Calculated properties

crystal  symmetry  system  functional  remark  result
Ta₂NiRh₅  #55  -  r²SCAN  -  resistivity times mean free path along worst axis 13.5 ×10⁻¹⁶ Ω m²; spin polarisation of current -4 %
Pu₄PI₅  #12  -  r2SCAN+U  -  theoretical band gap with spin-orbit coupling 0.00 eV
La₁₀Ga₅Br₄  #140  -  r2SCAN+rVV10  -  elastic constant (C11) 86.7 GPa; elastic constant (C12) 30.2 GPa; elastic constant (C13) 28.5 GPa; elastic constant (C33) 78.8 GPa; elastic constant (C44) 13.2 GPa; elastic constant (C66) 30.5 GPa
CoSn₂F₁₁  #72  -  r2SCAN+U  -  electrons per atom (filled shells, Co 3d) 6.6; band centre from the valence band top (filled shells, Co 3d) -5.08 eV; electrons per atom (filled shells, Sn 5s) 0.5; band centre from the valence band top (filled shells, Sn 5s) -6.29 eV; electrons per atom (filled shells, Sn 5p) 0.6; band centre from the valence band top (filled shells, Sn 5p) -3.78 eV
Li₂NbO₃  #12  -  r2SCAN shifted to the HSE06 gap  -  refractive index at long wavelengths 2.26; electronic permittivity 5.12; refractive index at 589 nm 2.90; birefringence at long wavelengths 0.573; birefringence at 589 nm 1.634; onset of direct absorption at 1 per μm 2.12 eV
CaLaAuSn  F-43m  -  r²SCAN  -  states at the Fermi level 0.14 per eV per atom
C36 MgNi2  P63/mmc  -  r²SCAN  metallic, and in good metals electrons carry most of the heat  bulk over shear modulus 2.02; longitudinal sound speed 6.10 km/s; transverse sound speed 3.33 km/s; mean sound speed 3.72 km/s; Debye temperature 473 K; minimum lattice thermal conductivity 1.3 W/(m K)
SrHf₂F₁₀  #15  -  r²SCAN  -  mean electron mass 3.80 m_e
BaV₂SiO₈  #147  -  r²SCAN  -  r2SCAN gap without the coupling 3.67 eV
SrCdAsI  R-3m  -  r2SCAN+rVV10  -  theoretical least direct gap 1.09 eV; theoretical band gap with spin-orbit coupling 0.97 eV
Sc₃InS₆  #146  -  r²SCAN  -  elastic constant (C11) 132 GPa; elastic constant (C12) 66.8 GPa; elastic constant (C13) 61.8 GPa; elastic constant (C33) 130 GPa; elastic constant (C44) 37.1 GPa; elastic constant (C14) -1.8 GPa
Ca₂MgTeO₆  #12  -  r²SCAN  -  bulk modulus 139 GPa
Fe₂OsBr₈  #12  -  r2SCAN+U+rVV10  -  electron density of states mass 4.5 m_e; effective density of conduction states at 300 K 2.4e+20 per cm³; distance to the next conduction band of its spin 0.16 eV; distance to the conduction bottom of the other spin 1.49 eV; hole mass 3.8 m_e; hole density of states mass 6.0 m_e
Au₄Si  #121  -  HSE06  -  theoretical band gap with spin-orbit coupling 0.00 eV
ZnGa₆Al₁₂  #148  -  r²SCAN  -  energy of formation 0.12 eV/atom
Cu2AsCl6  C2/c  -  r2SCAN+U+rVV10  -  spin polarisation of current -100 %
LaCe₂UO₈  #47  -  r2SCAN+U  -  hole mass (along b) 11 m_e; hole mass (along a) 18 m_e
GdVO₄ (gadolinium vanadate)  #88  -  r²SCAN  -  mean electron mass 3.80 m_e
Zr₂VNi₉  #123  -  r²SCAN  -  states at the Fermi level per eV per atom of its element (Zr 4d) 0.092; states at the Fermi level per eV per atom of its element (V 3d) 1.77; states at the Fermi level per eV per atom of its element (Ni 3d) 0.19
Sr₂RhPuO₆  #14  -  r²SCAN  -  net moment 0.30 μB/atom
Ni₂HfAl  #194  -  r²SCAN  -  unscreened plasma energy of free electrons 4.50 eV; least unscreened plasma energy over polarisations 3.69 eV; lowest plasmon 16.33 eV; sunlight absorbed by an opaque piece 48 %; daylight through a 10 nm film 33 %; width of hyperbolic range 0.00 eV
Ba₂LaNpS₆  #14  -  r2SCAN+rVV10 shifted to the HSE06 gap  -  refractive index at long wavelengths 2.45; electronic permittivity 5.98; refractive index at 589 nm 2.71; birefringence at long wavelengths 0.047; birefringence at 589 nm 0.174; onset of direct absorption at 1 per μm 1.93 eV
Na2TlSnBr6  R3  -  r2SCAN+rVV10  -  energy of formation -1.16 eV/atom
MgMnAu₄Al₂  #166  -  r²SCAN  -  field gradient Vzz (Mg) 0.12 ×10²¹ V/m²; field gradient's asymmetry (Mg) 0.00; quadrupole coupling size (Mg) 0.586 MHz; highest NQR line (Mg) 0.176 MHz; field gradient Vzz (Al) 0.09 ×10²¹ V/m²; field gradient's asymmetry (Al) 0.00
Nb₃TeI₇  #156  -  r2SCAN+rVV10  -  mean electron mass 1.20 m_e
SrEuH2I2  P4mm  151Eu Mössbauer spectrum  r2SCAN+rVV10  -  isomer shift against EuF3 (Eu) -12.9 mm/s; quadrupole coupling (Eu) 10.78 mm/s; field gradient Vzz (Eu) 8.58 ×10²¹ V/m²; field gradient's asymmetry (Eu) 0.00
double perovskite NaNd₂IrO₆  -  -  r²SCAN  -  elastic constant (C46) -2.3 GPa
Ag₂SiTe₃  #36  -  r2SCAN+rVV10  -  elastic constant (C11) 65.2 GPa; elastic constant (C12) 40.0 GPa; elastic constant (C13) 33.6 GPa; elastic constant (C22) 68.5 GPa; elastic constant (C23) 34.3 GPa; elastic constant (C33) 80.5 GPa
MgAl₇  #225  -  r²SCAN  -  plasma frequency 9.85 eV; rms Fermi velocity 13.8 ×10⁵ m/s; resistivity times mean free path 7.31 ×10⁻¹⁶ Ω m²
NpH2F4  P2/m  237Np Mössbauer spectrum  r2SCAN+rVV10  -  isomer shift against NpAl2 (Np) -4 mm/s
Ni₃Sn₂Se₂  #166  -  r²SCAN  -  elastic constant (C11) 106 GPa; elastic constant (C12) 50.4 GPa; elastic constant (C13) 59.5 GPa; elastic constant (C33) 153 GPa; elastic constant (C44) 44.8 GPa; elastic constant (C14) -8.1 GPa
Na6CdI8  Fm-3m  -  r2SCAN+rVV10  -  energy of formation -1.31 eV/atom